Simulation summary

MgMoTeO6 (P21212) was studied in r²SCAN+rVV10, where its conduction-band effective mass along a equals 0.98 mₑ, its electron m* (∥ b) equals 1.5 mₑ and its c-axis electron effective mass equals 25 mₑ.
Within DFT (r2SCAN), Li6NI3 (I4/m) is found to have a me* in the ab plane of 0.39 mₑ and a c-axis electron effective mass of 0.29 mₑ.
Within r²SCAN+rVV10, NaLiSbCl6 (P-31c) is found to have a me* in the ab plane of 1.8 mₑ and a c-axis electron effective mass of 2.8 mₑ.
Within DFT (r2SCAN), KNb3O8 (Pmmn) is found to have a conduction-band effective mass along a of 0.60 mₑ and an electron m* (∥ b) of 0.89 mₑ.
AgCrS2 (P63/mmc) was studied in DFT (r2SCAN), where its me* in the ab plane equals 0.64 mₑ and its c-axis electron effective mass equals 0.70 mₑ.
ScSbO4 (P21/c) was studied in DFT (r2SCAN), where its me* at 12° from [101] equals 0.44 mₑ, its me* at 13° from [10−1] equals 0.49 mₑ and its electron m* (∥ b) equals 0.61 mₑ.
Within r²SCAN+rVV10, C6H11N3 (C2/c) is found to have a c-axis electron effective mass of 2.7 mₑ, an electron m* (∥ b) of 5.8 mₑ and a me* (⊥ bc) of 20 mₑ.
Within r²SCAN+U, Rb2UBr2Cl4 (C2/m) is found to have an electron m* (∥ b) of 5.9 mₑ and an effective electron mass at 8° to the c direction of 37 mₑ.